Calculated properties

DFT (r2SCAN) gives an O atom (bonded to 3 Ga; 3.66 Å from the defect) at interstitial H (charge -1; as a hydroxyl; nearest metals Ga at 2.6 Å, Ga at 2.6 Å, Ga at 2.7 Å, Ga at 2.8 Å and Ga at 3.0 Å) in a-In-Ga-O (cation ratio In:Ga = 1:5) (remark: not checked against measurements; a learned potential made the glass; metals trap two of the electrons, and in HSE06 such forms are almost never as stable as charge +1; includes a lasting rearrangement of the glass; without the cell's charged background, about 0.2 eV higher per unit of positive charge; with the core hole its sign may differ) an initial-state O 1s binding-energy shift (relative to its element's mean in the defect-free film) of 0.37 eV and an initial-state O 1s binding-energy shift (relative to the same atom without the defect) of -0.41 eV.
HISS gives an Ag-for-In substitution in bixbyite indium oxide (Ia-3, No. 206) (on the In site with 6 O neighbours at a mean 2.18 Å, net spin 1 μB at charge +1 and 0 μB at charge 0, in a metastable form at charge 0) (remark: such values missed their lab check) a vertical emission energy if radiative (electron capture at charge +1) of 1.27 eV and a vertical photoionization energy (electron release from charge 0) of 3.21 eV.
DFT (r2SCAN) predicts that Te-doped Ag Σ5 (210)[001] symmetric tilt grain boundary (fcc) (substituting for Ag 0.7 Å from the boundary plane, one solute atom per 0.75 nm²) (remark: this method missed its lab check; may depend strongly on the coverage) has a segregation energy from a substitutional site in bulk Ag (negative if bound) of -0.62 eV.
r2SCAN ΔSCF on r2SCAN+rVV10 geometries predicts that a surface O atom (bonded to H and Zn; accepting an H bond from O; 0.7 Å above the adsorbate-free surface's top heavy atom) beside intact adsorbed H2S on hydroxylated wurtzite ZnO(0001) surface with 5.6 OH per nm² in bridge sites (coverage 0.92 per nm²) (remark: its lab check passed, but had no case like this; the slab has an unscreened polarization field; the slab's own field lowers the top's lines by roughly 0.2 eV against the substrate's; at best metastable, as a reacted form is lower; a bond of the surface opens) has a core-level O 1s binding energy (from the vacuum level of the adsorbate-free surface, calibrated to one measured line) of 533.81 eV, a core-level O 1s binding-energy shift (relative to the substrate's own line) of 0.54 eV and an initial-state part of the O 1s shift (relative to the substrate's own line) of -0.67 eV.
DFT (r2SCAN) gives an O atom (bonded to 2 Ga and 1 Zn; 3.67 Å from the defect) at interstitial H (charge -1; as a hydroxyl; nearest metals Zn at 2.3 Å, Zn at 2.4 Å, Ga at 2.6 Å, Zn at 2.6 Å and In at 3.0 Å) in amorphous In-Ga-Zn oxide (In:Ga:Zn = 1:3:6) (remark: not checked against measurements; a learned potential made the glass; metals trap two of the electrons, and in HSE06 such forms are almost never as stable as charge +1; includes a lasting rearrangement of the glass; without the cell's charged background, about 0.2 eV higher per unit of positive charge; with the core hole its sign may differ) an initial-state O 1s binding-energy shift (relative to its element's mean in the defect-free film) of -0.01 eV and an initial-state O 1s binding-energy shift (relative to the same atom without the defect) of 0.10 eV.
DFT (PBEsol) predicts that Cl at a vacancy of Si near Si on Ni's site in NiSi2 (Fm-3m) (remark: not checked against measurements; the real crystal may never be dilute in its defects) has a formation energy relative to that of off-center Cl on Ni's site of -0.56 eV.
r2SCAN-D4/SMD//B3LYP-D4 gives the aqueous cleavage of the Ga-O bond of Ga(OH)F(H2O)-OGa(OH)2(H2O) (a cluster model of Ga2O3) by acid hydrolysis with H3O⁺ (3 further explicit waters, etchant at 1 mol/L, hydrolysis) (remark: this method missed its lab check; the metal has fewer neighbors than in many solids, so may react far more easily than its film; the metal may hold too few waters; ωB97M-V's barriers on metals are below measured ones; forms with a further bridge, which can be much lower, were left out) a Gibbs energy barrier at 25 °C (largest rise from the reactants or any minimum reached first) of 48.7 kJ/mol and a log10 of the Eyring rate per bond in s⁻¹ (25 °C, 1 mol/L of etchant) of 4.3.
r2SCAN-D4//ωB97X-D3(BJ) gives the gas-phase reaction HfCp2Cl2 + Si(NH2)4 → Hf(NHSi(NH2)3)Cp2Cl + HCl (second reactant: a molecular model of an amino group; surface modeled: silicon nitride) (remark: not checked against measurements) a reaction enthalpy at 298 K of 83.4 kJ/mol.
ωB97M-V//ωB97X-D3(BJ) predicts that the gas-phase ligand exchange AlH(CH3)2 + BBr3 → AlH(CH3)Br + BBr2CH3 (remark: not checked against measurements) has a reaction enthalpy at 298 K of -120.5 kJ/mol, a Gibbs energy of reaction at 100 °C and 1 bar of -124.4 kJ/mol, a Gibbs energy of reaction at 200 °C and 1 bar of -125.3 kJ/mol, a Gibbs energy of reaction at 300 °C and 1 bar of -126.3 kJ/mol and a Gibbs energy of reaction at 400 °C and 1 bar of -127.1 kJ/mol.
HSE06-D3(BJ)//r2SCAN+rVV10 gives the etch step (*N)SiF3 + HCl(g) → *NH + SiClF3(g) (HCl breaking the last Si-N back bond; once the site has reacted with 2 HF) on a-Si3N4 surface at coverages of 4.3 nm⁻² for NH2 and 4.3 nm⁻² for NH (at the Si that starts bonded to F at 1.57, F at 1.58, F at 1.59 and N at 1.68 Å, whose 1.68 Å bond breaks, 1.16 nm² cell) (remark: its edge-sharing tetrahedra may be unusually reactive; one patch of a glass that a learned potential made; one site of one small amorphous model; the reference surface relaxed to a lower form; the surface is metastable, as it has a lower form) a computed gap of the thin slab with its surface states (after the step, with any gaseous product gone) of 4.36 eV, a highest occupied level of the slab (after the step, with any gaseous product gone, relative to vacuum) of -5.18 eV and a lowest unoccupied level of the slab (after the step, with any gaseous product gone, relative to vacuum) of -0.82 eV.
DFT (LDA) predicts that polar orthorhombic (Pca21) Hf0.5Zr0.5O2 with Lu on 6.25% of the cation sites and compensating vacancies on 1.56% of the O sites ((001) film at 0% biaxial strain, one quasi-random Hf15Zr15Lu2O63 cell, lowest unconstrained path found for polarization reversal in 32 formula units) (remark: not checked against measurements; the path passes a structure below both polar states) has a switching barrier of 33.5 meV per formula unit.
hybrid DFT (HSE06) gives a Mn-for-Ga substitution complexed with a Be-for-Ga substitution in gallium nitride (charge -1, spin 2, about Cs symmetry, nucleus: Ga with 4 N at 1.93 to 1.95 Å, 3.19 Å from the atom with the most spin, mean of 2 alike) (remark: the isotropic part lacks core polarization) a principal ⁶⁹Ga hyperfine value (smallest in size) of 9.21 MHz, a principal ⁶⁹Ga hyperfine value (middle in size) of 10.3 MHz and a principal ⁶⁹Ga hyperfine value (largest in size) of 12.0 MHz.
DFT (r2SCAN) predicts that the bound S–vacancy pair, with the vacancy on the N site, in zirconium nitride (Fm-3m, No. 225) (S next to 6 Zr) has a Bader charge of S of -1.57 e and a Bader volume of S of 17.9 Å³.
DFT (r2SCAN) predicts that cubic In2O3 (space group Ia-3) in which P replaces 3.12% of the In atoms (9.5×10²⁰ cm⁻³) (periodic array of neutral dopants, site beside 6 O, at the undoped r2SCAN lattice, site symmetry 2, no spin-orbit coupling) (remark: the same calculation in HSE06 missed its lab check) has a rise of the absorption edge (undoped host with as many electrons in rigid bands) of 1.716 eV, an optical effective mass (undoped host with as many electrons in rigid bands) of 0.463 m_e and a unscreened plasma energy (undoped host with as many electrons in rigid bands) of 2.38 eV.
r2SCAN on HSE06 geometries predicts that a W interstitial in corundum (alumina) (charge +2, spin 1, about S6 symmetry, nucleus: Al with 6 O at 1.78 to 2.18 Å, 2.31 Å from the atom with the most spin, mean of 2 alike) (remark: the isotropic part lacks core polarization) has an isotropic ²⁷Al hyperfine coupling a of -22.8 MHz and an axial ²⁷Al hyperfine coupling b (A∥ = a + 2b) of 0.32 MHz.
hybrid DFT (HSE06) predicts that oxygen vacancy near the HfO2/GaN(0001) interface (1.5 Å into the amorphous HfO2 from interface 2, the N face, (000-1), of GaN against HfO2, at a site bonded to 3 Hf) (remark: one site in one model; the defect moves or rebonds away from this site; this method missed its lab check) has an effective correlation energy U (charge 0) of 1.68 eV and an effective correlation energy U (charge -1) of 0.12 eV.
LAK on r2SCAN geometries predicts that an O atom (bonded to 1 Ga and 2 Zn; 3.23 Å from the defect) at interstitial H (charge -1; as a hydroxyl; nearest metals Ga at 2.4 Å, Ga at 2.5 Å, Ga at 2.6 Å, Ga at 2.8 Å and Zn at 3.0 Å) in a-Ga-Zn-O (cation ratio Ga:Zn = 2:1) (remark: such values missed their lab check; a learned potential made the glass; metals trap two of the electrons; includes a lasting rearrangement of the glass; the sign means little, as η is near 1) has a quadrupole coupling C_Q of ¹⁷O of -4.09 MHz.
transition-state theory with Eckart tunneling on ωB97M-V//ωB97X-D3(BJ) predicts that IrCl3 + (CH3)3CNH2 → Ir((CH3)3CNH)Cl2 + HCl (protonolysis, gas phase) (remark: this method missed its lab check on rates; needs a change of spin, so may be far slower; overstated, as the saddle lies below the reactants; the pair may be trapped as a complex; strong spin-orbit coupling is left out) has a log10 of the rate constant in cm³ molecule⁻¹ s⁻¹ (100 °C, triplet path, high-pressure limit) of -13.2, a log10 of the rate constant in cm³ molecule⁻¹ s⁻¹ (200 °C, triplet path, high-pressure limit) of -13.6, a log10 of the rate constant in cm³ molecule⁻¹ s⁻¹ (300 °C, triplet path, high-pressure limit) of -13.9 and a log10 of the rate constant in cm³ molecule⁻¹ s⁻¹ (400 °C, triplet path, high-pressure limit) of -14.0.
ωB97X-D3(BJ) gives the transition state of the gas-phase ligand exchange PtH(CH3)(cod) + AlH3 → PtH2(cod) + AlH2(CH3) (singlet path, step 1 of 2; cod: 1,5-cyclooctadiene) a magnitude of the imaginary frequency of 132 cm-1, a Pt-Al distance (additional bond between the two reactants) of 2.64 Å, a Pt-Al Mayer bond order (additional bond between the two reactants) of 0.38 and a total Hirshfeld charge on the first reactant's atoms of 0.32 e.
RPBE ΔSCF on r2SCAN+rVV10 geometries predicts that a C atom (bonded to H and 2 C, and to Mo of the surface; C-C 1.44 to 1.46 Å, C-surface Mo 2.20 Å; one of 3 alike) of intact adsorbed PhSH on bare Mo(110) (coverage 0.89 per nm²) (remark: not checked against measurements; at best metastable, as a reacted form is lower) has a core-level C 1s binding-energy shift (relative to C bonded to H and 2 C in gaseous PhSH, a mean over 3 such atoms, after adding the adsorbate-free surface's work function) of -1.64 eV.
optB88-vdW on rev-vdW-DF2 geometries predicts that an ordered monolayer of the alkene C14H28 (C-H* + R-CH=CH2 → C-CH2CH2R*, R = dodecyl) on diamond(111):H at full coverage (one H per topmost C atom) (5.21 molecules per nm², 2 per cell) (remark: not checked against measurements) has a reaction energy per molecule (from the uncoated surface and the gas, negative if favourable) of -1.71 eV.
r2SCAN+rVV10 gives wurtzite AlN alloyed with Ca and Sn at 8.33% and 8.33% of the cation sites, respectively (stress-free, one quasi-random Al40Ca4Sn4N48 cell, uniform polarization reversal through the layered hexagonal structure) a volume per cation site (at the transition state) of 21.21 Å³, a c/a ratio (at the transition state) of 1.274 and a computed band gap (at the transition state) of 2.41 eV.
transition-state theory on RPBE with PBEsol's prefactor predicts that Ti/Ir(110) (single adatom) (remark: the same calculation in r2SCAN+rVV10 missed its lab check on barriers; the prefactor is assumed, and may be tenfold off) has a rate per path of exchange with a surface atom (25 °C) of 0.22 s⁻¹, a rate per path of exchange with a surface atom (100 °C) of 89 s⁻¹, a rate per path of exchange with a surface atom (250 °C) of 84000 s⁻¹ and a rate per path of exchange with a surface atom (400 °C) of 3.8e+06 s⁻¹.
DD-r2SCAN gives F on O's site next to interstitial H in HfZrO4 (Pc) (on the O site with 1 Hf + 2 Zr neighbours at a mean 2.11 Å, net spin 0 μB at charge 0 and 1 μB at charge -1) (remark: one charge is never the lowest (negative U); such values missed their lab check) a vertical photoionization energy (electron release from charge -1) of 1.71 eV.
LAK on r2SCAN geometries gives InAlP2 (P-4m2) with C on 12.5% of the In sites (1.4×10²¹ cm⁻³) (ordered alloy, periodic array of neutral dopants, at the undoped r2SCAN lattice, site symmetry m, no spin-orbit coupling) (remark: not checked against measurements; another form is close in energy, and other methods may prefer it) a shift on doping of the lowest level into which the valence band edge splits (majority spin) of -0.175 eV, a spectral weight of the lowest level into which the valence band edge splits (majority spin) of 10 %, a shift on doping of the second-lowest level into which the valence band edge splits (majority spin) of -0.019 eV, a spectral weight of the second-lowest level into which the valence band edge splits (majority spin) of 39 %, a shift on doping of the third-lowest level into which the valence band edge splits (majority spin) of 0.256 eV and a spectral weight of the third-lowest level into which the valence band edge splits (majority spin) of 11 %.
rev-vdW-DF2 gives RhCl(PF3)2* → Rh(PF3)2* + Cl* on Rh(111) precovered with 5.1 C2H5/nm² (1.57 nm² cell) (remark: this method missed its lab check on clean surfaces' barriers; the barrier may be too high, as the path starts above the reactants' lowest state; no saddle was found on the path) an energy of the proposed path's top above the adsorbed reactant of 0.30 eV, an energy of the proposed path's top relative to the gas-phase reactant of -1.54 eV and an energy of the proposed path's top less that on the clean surface, both relative to the gas of 1.71 eV.
r2SCAN-D4//ωB97X-D3(BJ) gives the vapor-phase protolysis SiH(CH3)2(N(CH3)2) + H2 → SiH2(CH3)(N(CH3)2) + CH4 a reaction enthalpy at 298 K of -8.1 kJ/mol.
rev-vdW-DF2 predicts that F* on Si/Ti-terminated TiSi(210) (axes b < c < a, 1.0 F atoms/nm², most stable site) has a height of F above the clean surface's top atoms of 1.76 Å, a distance from F to the nearest Ti of 1.80 Å and a Bader charge of F of -0.64 e.
DD-r2SCAN gives a F-for-O substitution in C-type yttrium oxide (net spin 0 μB at charge +1 and 1 μB at charge 0) (remark: from an extrapolated curve; such barriers missed their lab check, and real ones can be far lower) a classical capture barrier from the configuration-coordinate curves (electron capture at charge +1) of 0.02 eV and a Marcus capture barrier (electron capture at charge +1) of 0.02 eV.
ωB97X-D3(BJ) predicts that the proton-transfer transition state of the gas-phase ligand exchange MoBr4 + CH3CH(CH3)OH → Mo(CH3CH(CH3)O)Br3 + HBr (triplet path) has a magnitude of the imaginary frequency of 657 cm-1, a total Hirshfeld charge on the first reactant's atoms of -0.07 e and a net spin population on the first reactant's atoms of 1.95.
r2SCAN+rVV10 on rev-vdW-DF2 geometries gives an ordered monolayer of the sulfonic acid C18H38O3S (R-SO3H → RSO3* + H*, R = octadecyl, H* on a surface anion) on bare MgO(100) (4.55 molecules per nm², 2 per cell) (remark: this kind of calculation missed its lab check; such changes were mostly too negative) a change in work function on coating (the step in the vacuum level, with no band bending) of 1.43 eV.
CCSD(T)//ωB97X-D3(BJ) gives the gas-phase dissociation ScCl2(OiPr) → ScCl(OiPr) + Cl (remark: not checked against measurements) a bond dissociation energy at 0 K of 5.31 eV.